{"compound": "orthorhombic Ti3MoC3", "space_group": "Cmcm", "system": "S_{i}", "method": "DFT (r2SCAN)", "remark": "with one C atom pushed out of its site, with the framework broken", "binding energy of one added S atom [eV]": 1.03}
{"compound": "orthorhombic YMnSn2", "space_group": "Pbam", "method": "DFT (r2SCAN)", "density [g/cm³]": 6.83, "energy above competing phases [meV/atom]": -17, "cohesive energy [eV/atom]": 3.96, "states at Fermi level [per eV per atom]": 0.47}
{"compound": "Cu8V7WO32", "space_group": "P1", "method": "r2SCAN+U+rVV10", "density [g/cm³]": 5.02, "energy above competing phases [meV/atom]": 127}
{"compound": "orthorhombic SrSc4O6(130) surface", "space_group": "Cmcm", "method": "DFT (r2SCAN)", "adsorption energy of whole CH4 in r2SCAN [eV]": -0.17}
{"compound": "monoclinic Y3SbTe2", "space_group": "C2/m", "method": "r2SCAN+rVV10", "density [g/cm³]": 6.10, "energy above competing phases [meV/atom]": 5, "cohesive energy [eV/atom]": 5.01, "states at Fermi level [per eV per atom]": 0.45}
{"compound": "tetragonal Ra3Er2O5Cl2", "space_group": "I4/mmm", "method": "hybrid DFT (HSE06)", "remark": "4f levels left out", "calculated least direct gap [eV]": 5.29}
{"compound": "orthorhombic Sc2ZrN(103) surface", "space_group": "Immm", "method": "r2SCAN+rVV10", "surface energy [J/m2]": 1.60}
{"compound": "Rh", "space_group": "Fm-3m", "method": "DFT (r2SCAN)", "shear modulus [GPa]": 162, "Young's modulus [GPa]": 409, "observed": "shear modulus = 153 GPa, Young's modulus = 378.93 GPa (A1)"}
{"compound": "C14 NbMn2", "system": "NSP calculation", "method": "DFT (r2SCAN)", "volume [Å³/atom]": 12.9}
{"compound": "tetragonal Nb4VZnSb2", "space_group": "I4/mcm", "method": "DFT (r2SCAN)", "formation energy [eV/atom]": -0.29}
{"compound": "trigonal Ni7Cu2", "space_group": "P-31m", "method": "DFT (r2SCAN)", "shear modulus [GPa]": 91, "Young's modulus [GPa]": 237}
{"compound": "orthorhombic Ge4Se3S", "space_group": "Pmn21", "system": "C_{S}", "method": "the study of a defect (r2SCAN, against HSE06's band edges)", "defect's formation energy in mid-gap, under the growth that favours it [eV]": 2.46}